Calculated properties

crystal; space group; system; functional; remark; result; measured
La3CoSn; Pm-3m; -1.6% biaxial strain in the (111) plane; OFR2; -; "density of states N(E) averaged over approximately EF ± 0.2 eV 0.711 states/eV per atom; ΔE vs. the undeformed cell 5.879 meV atom⁻¹; mean biaxial stress (tension positive) -1.955 GPa"; -
YPd; Cmcm; uniaxial strain ε = +1.2% along [010]; TPSS; -; "density of states N(E) averaged over approximately EF ± 0.2 eV 0.698 states/eV per atom; mean carrier speed at the Fermi energy 4.672 10⁵ m/s"; -
HfTaCd; P4/nmm; lattice parameters set to HfTaAg values; GAM; -; density of states N(E) averaged over approximately EF ± 0.2 eV 0.699 states/eV per atom; -
Mg₂Sc₂Ag₃; R3̄m; -; HSE12; -; density of states N(E) averaged over approximately EF ± 0.2 eV 0.397 states/eV per atom; -
Nb₂SnS₆; P3̄m1; -; mBEEF; -; density of states N(E) averaged over approximately EF ± 0.2 eV 0.475 states/eV per atom; -
Ba₂Pt₂Zn; Immm; -; HSE; -; density of states N(E) averaged over approximately EF ± 0.2 eV 0.486 states/eV per atom; -
KSr₃Zn₂; P4mm; -; optB88-vdW; -; density of states N(E) averaged over approximately EF ± 0.2 eV 0.900 states/eV per atom; -
SrZnInGa₂; Imm2; -; optB88-vdW; -; density of states N(E) averaged over approximately EF ± 0.2 eV 0.336 states/eV per atom; -
Ti2N; P-3m1; on the lattice of Hf2N; GGA-PBEsol; -; "density of states N(E) averaged over approximately EF ± 0.2 eV 0.974 states/eV per atom; mean carrier speed at the Fermi energy 2.107 10⁵ m/s"; -
InGa₂N₂As; Imm2; biaxially strained by -1.5% in the (001) plane; DFT-LDA; -; "density of states N(E) averaged over approximately EF ± 0.2 eV 0.187 states/eV per atom; ΔE vs. the undeformed cell 3.374 meV atom⁻¹; mean biaxial stress (tension positive) -2.223 GPa"; -
Nb₃W; Pm3̄n; +1.12% shear deformation between [001] and [110]; HSE; -; "density of states N(E) averaged over approximately EF ± 0.2 eV 1.022 states/eV per atom; ΔE vs. the undeformed cell -0.488 meV atom⁻¹; σ_shear -0.572 GPa"; -
ScTiN; P6̄m2; -; LDA (VWN); doubtful: the average over energy may be far from the value at the Fermi level itself, and can even change the other way; density of states N(E) averaged over approximately EF ± 0.2 eV 0.521 states/eV per atom; -
CuGaAl2; Cmcm; -; HSE; -; density of states N(E) averaged over approximately EF ± 0.2 eV 0.325 states/eV per atom; -
AlB₃N₃P; R3m; -; HSE; -; density of states N(E) averaged over approximately EF ± 0.2 eV 0.033 states/eV per atom; -
HfTe₂ (hafnium ditelluride); P6₃mc; biaxially strained by -2% in the (0001) plane; optB88-vdW; -; "density of states N(E) averaged over approximately EF ± 0.2 eV 0.273 states/eV per atom; ΔE vs. the undeformed cell 8.338 meV atom⁻¹; mean biaxial stress (tension positive) -1.977 GPa"; -
RuRh3Al4; P4/mmm; -; revTPSS; -; density of states N(E) averaged over approximately EF ± 0.2 eV 0.215 states/eV per atom; -
NbPdGa; I4mm; -; r²SCAN; -; "density of states N(E) averaged over approximately EF ± 0.2 eV 0.376 states/eV per atom; mean carrier speed at the Fermi energy 5.203 10⁵ m/s; ħω_p (directional average) 4.577 eV; in-plane Drude plasma frequency 4.838 eV; c-axis unscreened plasma energy 4.003 eV; direction-averaged ρλ 14.20 10⁻¹⁶ Ω m²"; -
Hf₂TiNbGe₂; P4̄m2; -; DFT-LDA; -; density of states N(E) averaged over approximately EF ± 0.2 eV 0.579 states/eV per atom; -
MgAu3B; Amm2; on the lattice of MgRh3B; rev-vdW-DF2; -; density of states N(E) averaged over approximately EF ± 0.2 eV 0.461 states/eV per atom; -
TaPd; P4/nmm; uniaxial strain ε = +0.8% along [100]; GGA-PBEsol; -; "density of states N(E) averaged over approximately EF ± 0.2 eV 0.551 states/eV per atom; mean carrier speed at the Fermi energy 4.468 10⁵ m/s; ΔE vs. the undeformed cell 0.378 meV atom⁻¹; σ (uniaxial, tension positive) 0.820 GPa"; -
SnCd3SeTe3; R3m; -; r2SCAN+SOC; -; density of states N(E) averaged over approximately EF ± 0.2 eV 0.020 states/eV per atom; -
hexagonal Mn₃Ge; P6₃/mmc; uniaxial strain ε = -2.25% along [0001]; PBEsol+SOC; -; "density of states N(E) averaged over approximately EF ± 0.2 eV 1.173 states/eV per atom; max. atomic spin moment ms 2.869 μ_B; maximum absolute m_orb over all atomic sites 0.007 μ_B"; unstrained Mn3Ge (hexagonal, P63/mmc): ordered moment = 2 μB (for Mn, neutron diffraction)
CaMg₂Cd₂; I4/mmm; lattice parameters set to CaMg₂Zn₂ values; LAK; -; density of states N(E) averaged over approximately EF ± 0.2 eV 0.474 states/eV per atom; -
Hf₄CuZnN₂; P6̄m2; lattice parameters set to Hf₄AuZnN₂ values; r²SCAN; -; density of states N(E) averaged over approximately EF ± 0.2 eV 0.540 states/eV per atom; -
HfAg; Pmma; -; WC; -; "density of states N(E) averaged over approximately EF ± 0.2 eV 0.965 states/eV per atom; mean carrier speed at the Fermi energy 3.488 10⁵ m/s"; -
HfVWSi6; Fmm2; -; r²SCAN; -; density of states N(E) averaged over approximately EF ± 0.2 eV 0.231 states/eV per atom; -
ScZnIn; F4̄3m; -; HSE; -; "density of states N(E) averaged over approximately EF ± 0.2 eV 0.170 states/eV per atom; mean carrier speed at the Fermi energy 4.507 10⁵ m/s; VRH shear modulus G 47.19 GPa; Young's modulus E in the Hill approximation 115.8 GPa; single-crystal elastic constant C11 125.5 GPa; single-crystal elastic constant C12 43.05 GPa"; -
ScHfIr₂; I4/mmm; -; vdW-DF3-opt2; -; "density of states N(E) averaged over approximately EF ± 0.2 eV 0.506 states/eV per atom; mean carrier speed at the Fermi energy 5.163 10⁵ m/s"; -
TiVS₂Te₂; P6̄m2; -; HLE17; -; "density of states N(E) averaged over approximately EF ± 0.2 eV 0.544 states/eV per atom; spin polarisation near the Fermi level -65.45 %; max. atomic spin moment ms 1.900 μ_B"; -
beta-zirconium monosilicide; -; -; GGA-PBEsol; -; density of states N(E) averaged over approximately EF ± 0.2 eV 0.278 states/eV per atom; -
NbRh; P2/m; -; GGA-PBEsol; -; density of states N(E) averaged over approximately EF ± 0.2 eV 1.014 states/eV per atom; -
In₂SnPb; I4̄m2; uniaxial strain ε = +2% along [010]; r2SCAN+rVV10; -; "density of states N(E) averaged over approximately EF ± 0.2 eV 0.502 states/eV per atom; σ (uniaxial, tension positive) 0.348 GPa"; -